six-coordinate site of α-AlF3(01-12), top Al atom (originally bonded to 6 F) carrying 2 py (py = pyridine), lateral cell area of 1.92 nm² | r²SCAN+rVV10 (remark: a state may be metastable) | atoms-in-molecules (AIM) Bader charge of Al 2.62 e | Σq_Bader over the ligands 0.15 e | Δz(Al), outward positive 2.16 angstrom | d_min(Al–surface) 1.90 angstrom | residual coordination number of the Al atom to the surface 3